DFT results

formula & method & remark & result \\
\hline
CHNH on Si-terminated NbSi₂(101̄2) & rev-vdW-DF2 & - & shortest C–Si bond length between adsorbate and surface 1.85 Å; shortest C–Nb bond length between adsorbate and surface 2.36 Å; shortest N–Si bond length between adsorbate and surface 1.85 Å; shortest N–Nb bond length between adsorbate and surface 2.33 Å; C–H bond length in the adsorbate 1.09 Å; C–N bond length in the adsorbate 1.39 Å \\
SiICH₂CHCH₂/PtSi(011), Si-terminated, axes b < a < c & rev-vdW-DF2 & - & shortest C–Si bond length between adsorbate and surface 1.93 Å; shortest Si–Pt bond length between adsorbate and surface 2.46 Å; shortest adsorbate-surface Si-Si bond length 2.46 Å; longest intra-adsorbate C-C bond length 1.55 Å; C–Si bond length in the adsorbate 1.94 Å; Si–I bond length in the adsorbate 2.51 Å \\
CH₃C(O)CHC(CH₂)O/IrSi(011), Si-terminated, axes b < a < c & rev-vdW-DF2 & - & shortest C–Si bond length between adsorbate and surface 1.93 Å; shortest C–Ir bond length between adsorbate and surface 2.20 Å; shortest O–Si bond length between adsorbate and surface 1.69 Å; longest intra-adsorbate C-C bond length 1.52 Å; longest C-O bond length in the adsorbate 1.46 Å \\
CH₃C(C)CH₂ on Si-terminated TaSi₂(101̄2) & rev-vdW-DF2 & the surface itself rearranges & shortest C–Si bond length between adsorbate and surface 1.87 Å; shortest C–Ta bond length between adsorbate and surface 2.22 Å; longest intra-adsorbate C-C bond length 1.51 Å; longest C-H bond length in the adsorbate 1.11 Å \\